Calculated properties

We ran DFT-PBE on RuHfSr₂O₆ in I4/m and found that its V/N is 13.1 A^3/atom.

When W2Mo2S7Se in Pm is calculated with r²SCAN+rVV10, the electron effective mass m* is 0.61 m_e.

When InB₃N₂As₂ in R3m is calculated with DFT-PBEsol, the formation energy is 0.15 eV per atom.

We ran rSCAN on ordered Ta₀.₅Nb₀.₅P in P6̄m2 (remark: doubtful: it includes the strain energy of another functional's geometry) and found that its formation energy is -1.09 eV per atom.

When WP2 in Cmc21 (+1.2% uniaxial strain along [100]) is calculated with PW91, the electronic DOS in a window of about ±0.2 eV centered on the Fermi energy is 0.182 states/eV per atom.

When SnHfSr₂O₆ in P4/mmm is calculated with DFT-PBEsol, the formation energy is -2.85 eV per atom.

When a 2D form of InSbSTe₂ is calculated with DFT (LDA) (remark: doubtful), the E_vac − E_VBM is 5.85 eV.

We ran DFT (LDA) on Ni4SiGe3 in Pmn21 and found that its electronic DOS in a window of about ±0.4 eV centered on the Fermi energy is 0.286 states/eV per atom.

We ran SCAN on SnSiO4 in P2 and found that its calculated lowest direct band-gap energy E_dir is 3.244 eV.

When Al₂Ru in I4/mmm (+0.5% (001) biaxial strain) is calculated with DFT-PBEsol (remark: without LO-TO splitting), the highest-frequency Γ mode without LO–TO splitting is 450 cm^-1.

When B2 ZnNi is calculated with PET-MAD-S 1.6 (machine-learned potential), the VRH shear modulus G is 38.69 GPa, the Young's modulus (Voigt–Reuss–Hill average) is 107.0 GPa, the C11 is 155.6 GPa, the C12 is 150.9 GPa, the C44 is 117.8 GPa and the ν_VRH is 0.383.

When Hf6AlSiC4 in P-6m2 (on the lattice of W6AlSiC4) is calculated with DFT-PBEsol, the ⟨d_NN⟩ is 2.226 Å and the d_avg (Hf site to first-shell neighbours) is 2.165 Å.

When Ga₄CrNaO₈ in Pmna is calculated with DFT (r2SCAN), the net magnetization is 0.21 μB/atom.

We ran PET-OMAD-S (machine-learned potential) on B₂NP in P4̄m2 and found that its V/N is 8.7 A^3/atom.

When ZrVMoSi6 in P2 (+1.6% biaxial strain in the (001) plane, other dimensions held) is calculated with DFT-PBEsol, the electronic DOS in a window of about ±0.2 eV centered on the Fermi energy is 0.383 states/eV per atom, the strain energy is 9.939 meV per atom and the avg. in-plane stress (+ = tension) is 6.841 GPa.

When cubic double perovskite OsMgBa₂O₆ (under 3 GPa) is calculated with DFT (r2SCAN), the electronic DOS in a window of about ±0.2 eV centered on the Fermi energy is 0.414 states/eV per atom, the spin polarization near the Fermi level is 99.96 % and the maximum atom-resolved spin moment is 0.885 Bohr magnetons.

We ran revPBE+D3(BJ) on As₈Se₉ in R3̄m (at the lattice parameters of As₈Te₉) and found that its calculated VBM–CBM gap is 0.00 eV.

We ran revPBE on SnMnAg₂S₄ in I4̄2m (+2% (001) biaxial strain) and found that its net magnetization is 0.62 μB/atom.

When AlIn₅SbPAs₄ in Pm is calculated with DFT-PBEsol, the V/N is 28.2 A^3/atom.

When cubic Sn₃Y is calculated with DFT-PBEsol (remark: without LO-TO splitting), the highest-frequency Γ mode without LO–TO splitting is 152 cm^-1.

When Al₂GaAs₃ in Imm2 is calculated with GFN1-xTB (tight binding), the wavenumber of the lowest-lying optical phonon at the Brillouin zone centre (negative if imaginary) is 61.34 cm^-1.

We ran RPBE on indium(III) arsenide in Pa3̄ and found that its calculated VBM–CBM gap is 0.00 eV. In the lab, InAs (zincblende, F-43m) shows a band gap of 0.35 eV (300 K).

When WCrN2 in P-3m1 is calculated with SevenNet-0 (machine-learned potential), the V/N is 9.4 A^3/atom.

When a 2D form of zirconium(IV) sulfide is calculated with PET-OMat-S (machine-learned potential), the formation energy is -1.56 eV per atom.

When rock-salt lead(II) selenide is calculated with DFT-PBEsol, the crystallographic density D_x is 8.398 g/cm³, the ⟨d_NN⟩ is 3.047 Å, the lattice constant a is 6.094 Å and the ⟨d_NN⟩ (Se site, 6-fold coordination) is 3.047 Å. Experiment gives it a density of 8.3 g/cm³ and a = 6.12 Å (rock-salt, 300 K).

When PtSnS₂Se₂ in P2/m is calculated with rev-vdW-DF2 (remark: doubtful: it includes the strain energy of another functional's geometry), the formation energy is -0.45 eV per atom.

We ran BLYP+D3 on cesium trichlorocuprate(II) in C222₁ (-1% (001) biaxial strain) and found that its strain energy is 0.893 meV per atom and its avg. in-plane stress (+ = tension) is -0.506 GPa.

When Pt₆FeMn in P4/mmm is calculated with DFT-PBE, the net magnetization is 1.11 μB/atom.

We ran PBE+D3(BJ) on MoTaSe₄ in Cm (under biaxial strain of +2% in the (100) plane, other dimensions fixed) and found that its electronic DOS in a window of about ±0.2 eV centered on the Fermi energy is 0.520 states/eV per atom, its strain energy is 10.18 meV per atom and its avg. in-plane stress (+ = tension) is 3.963 GPa.

We ran DFT-PBE on ordered W₀.₅Mo₀.₅N in P3̄m1 (+1.5% [0001] uniaxial strain) and found that its electronic DOS in a window of about ±0.2 eV centered on the Fermi energy is 0.467 states/eV per atom, its ⟨v_F⟩ is 7.114 10⁵ m/s, its strain energy is 4.623 meV per atom and its uniaxial stress (+ tensile, − compressive) is 9.953 GPa.

We ran PET-OMat-S (machine-learned potential) on C₁₁Si in Cm and found that its wavenumber of the lowest-lying optical phonon at the Brillouin zone centre (negative if imaginary) is 306.0 cm^-1.

When Sn₂Cu₃Ni₃ in Pm (-1.5% (001) biaxial strain) is calculated with optB88-vdW, the electronic DOS in a window of about ±0.2 eV centered on the Fermi energy is 0.488 states/eV per atom.